{"formula": "In12SnBi7", "sg": "R-3", "xc": "r²SCAN+rVV10", "mean atomic volume [Å3/atom]": 29}